orthorhombic Ba₃Al₂Ge₂ (space group Immm, No. 71) by DFT (PBEsol) => mean density of states in a window of roughly ±0.2 eV centred on E_F 0.511 states/eV per atom, G_VRH 21.46 GPa, VRH Young's modulus 53.67 GPa, Poisson's ratio (Voigt–Reuss–Hill average) 0.250, polycrystalline longitudinal elastic wave velocity v_l 3.714 km s⁻¹, v_t (polycrystal) 2.143 km s⁻¹